{"formula": "In3BN2As2", "sg": "Pmm2", "xc": "PET-MAD-S 1.6 (machine-learned potential)", "ΔH_f [eV per atom]": 0.20}
{"formula": "Ir4NiCu", "sg": "P3m1", "xc": "TM", "remark": "doubtful: the cell isn't fully relaxed", "ΔH_f [eV per atom]": 0.11}
{"formula": "Cd2SnPbAs2Sb2", "sg": "P1", "xc": "DFT-r2SCAN", "ΔH_f [eV per atom]": -0.08}
{"formula": "PbS", "sg": "I4/mmm", "xc": "r²SCAN+rVV10", "ΔH_f [eV per atom]": -0.64, "lab value": "PbS (Fm-3m): formation enthalpy -100.4 kJ/mol (298 K)"}
{"formula": "MoCrIr6", "sg": "P4/mmm", "xc": "MS0", "remark": "doubtful: it includes the strain energy of another functional's geometry", "ΔH_f [eV per atom]": -0.28}
{"formula": "Mg2LaZnSb3", "sg": "P63/mmc", "xc": "DFT-r2SCAN", "ΔH_f [eV per atom]": -0.70}
{"formula": "Ca4PdCuZn2", "sg": "P-6m2", "xc": "HSE06+D3(BJ)", "ΔH_f [eV per atom]": -0.22}
{"formula": "Ir2PtNi", "sg": "P4/mmm", "xc": "rVV10", "ΔH_f [eV per atom]": 0.08}
{"formula": "In5PAs4", "sg": "R-3m", "xc": "MS-PBEl", "remark": "doubtful: it includes the strain energy of another functional's geometry", "ΔH_f [eV per atom]": -0.02}
{"formula": "HgSb2", "sg": "P-3m1", "xc": "RPA@r²SCAN", "ΔH_f [eV per atom]": 0.07}
{"formula": "NTe", "sg": "Cmcm", "xc": "r²SCAN+rVV10", "remark": "doubtful: two programs disagree under rev-vdW-DF2", "ΔH_f [eV per atom]": 0.81}
{"formula": "YCoGe2", "sg": "Cmcm", "xc": "DFT-PBEsol", "ΔH_f [eV per atom]": -0.72}
{"formula": "AgAu4SbSn2", "sg": "Pmm2", "xc": "PET-MAD-S 1.6 (machine-learned potential)", "remark": "doubtful: it relaxed to a cell whose proportions differ from the given one's by over 8%", "ΔH_f [eV per atom]": 0.08}
{"formula": "Fe2PdNi5", "sg": "Pbam", "xc": "DFT-r2SCAN", "remark": "doubtful: it includes the strain energy of another functional's geometry", "ΔH_f [eV per atom]": -0.10}
{"formula": "Ti2SnSSe5", "sg": "Cm", "xc": "DFT (LDA)", "remark": "doubtful: it includes the strain energy of another functional's geometry", "ΔH_f [eV per atom]": -0.90}
{"formula": "Al5BNP3As2", "sg": "Pm", "xc": "DFT (LDA)", "remark": "doubtful: it includes the strain energy of another functional's geometry", "ΔH_f [eV per atom]": -0.44}
{"formula": "Sc2Sb", "sg": "P4/nmm", "xc": "DFT-r2SCAN", "ΔH_f [eV per atom]": -0.90}
{"formula": "Pd4B", "sg": "R-3m", "xc": "DFT-HSE06", "remark": "doubtful: it includes the strain energy of another functional's geometry", "ΔH_f [eV per atom]": -0.24}
{"formula": "BaInSiF", "sg": "P4/nmm", "xc": "DFT (LDA)", "ΔH_f [eV per atom]": -1.75}
{"formula": "Zr5BSn3", "sg": "P63/mcm", "xc": "DFT-PBEsol", "ΔH_f [eV per atom]": -0.76}
{"formula": "FeNiSn", "sg": "F-43m", "xc": "PET-OMat-S (machine-learned potential)", "ΔH_f [eV per atom]": 0.05}
{"formula": "Pd3Al", "sg": "P6_3/mmc", "xc": "r²SCAN+rVV10", "ΔH_f [eV per atom]": -0.61}
{"formula": "ZrSi2GeO8", "sg": "Cm", "xc": "DFT-PBEsol", "ΔH_f [eV per atom]": -2.53}
{"formula": "Sr2GaSiP", "sg": "P2_1/m", "xc": "PET-OMat-S (machine-learned potential)", "ΔH_f [eV per atom]": -0.64}
{"formula": "Rh2CoAl2", "sg": "I4/mmm", "xc": "DFT-r2SCAN", "ΔH_f [eV per atom]": -0.52}
{"formula": "SrAu2", "sg": "P6/mmm", "xc": "WC", "remark": "doubtful: it includes the strain energy of another functional's geometry", "ΔH_f [eV per atom]": -0.70}
{"formula": "CsRb3Na2Li2Te4", "sg": "Fmm2", "xc": "PBEsol+D3(BJ)", "remark": "doubtful: it includes the strain energy of another functional's geometry", "ΔH_f [eV per atom]": -1.11}
{"formula": "Co2B", "sg": "I4/mcm", "xc": "MS-B86bl", "ΔH_f [eV per atom]": -0.25}
{"formula": "PbHgS2", "sg": "P3m1", "xc": "DFT (LDA)", "remark": "doubtful: it includes the strain energy of another functional's geometry", "ΔH_f [eV per atom]": -0.39}
{"formula": "MnNi4Ge6", "sg": "I-42m", "xc": "GAM", "remark": "doubtful: it relaxed to a cell whose proportions differ from the given one's by over 8%", "ΔH_f [eV per atom]": -0.09}
{"formula": "Ga6Al2As5Sb3", "sg": "R3m", "xc": "PET-OMAD-S (machine-learned potential)", "ΔH_f [eV per atom]": -0.21}
{"formula": "MgMn5Se6", "sg": "P-62m", "xc": "DFT-HSE06", "remark": "doubtful: two programs disagree under PBEsol", "ΔH_f [eV per atom]": -1.06}